Computed values

formula; space group; functional; result
ZrGeSi; Cmcm, orthorhombic; phonons alone in r²SCAN, at 300 K; "300 K mean free path of conduction electrons 15.2 nm; ρ_ph(300 K) 20.50 μΩ·cm"
ScCoNiSi3; I4/mmm; phonons alone in PBEsol, at 300 K; 300 K mean free path of conduction electrons 4.9 nm
TiNb4Mo3; P4/mmm, tetragonal; phonons alone in PBEsol, at 300 K; 300 K mean free path of conduction electrons 4.7 nm
Ti3N2; R-3c, rhombohedral; phonons alone in r²SCAN, at 300 K; "300 K mean free path of conduction electrons 4.9 nm; ρ_ph(300 K) 44.70 μΩ·cm"
Sc3Mg2Pd3; P6_3/mcm, hexagonal; phonons alone in r²SCAN, at 300 K; "300 K mean free path of conduction electrons 2.7 nm; ρ_ph(300 K) 72.24 μΩ·cm"
Ti3SiO; Cmcm, orthorhombic; phonons alone in PBEsol, at 300 K; 300 K mean free path of conduction electrons 5.4 nm
Ni4Zn3Si; P4/mmm; phonons alone in PBEsol, at 300 K; 300 K mean free path of conduction electrons 15.3 nm
La3ZnO; Imma, orthorhombic; phonons alone in r²SCAN, at 300 K; "300 K mean free path of conduction electrons 2.6 nm; ρ_ph(300 K) 96.77 μΩ·cm"